First-principles data

## Zr2O2TeS (space group P2_1, No. 4)
DFT-LDA results
computed band-gap energy: 1.40 eV

## brookite TiO2 (space group Pbca), (010) surface, 4.6 Å film
DFT-LDA results
electron affinity (EA): 5.04 eV
expt.: TiO2 (rutile, P42/mnm): electron affinity 4 eV (single crystal, derived from Au barrier height, assuming effective mass 9 m0, Au Schottky barrier)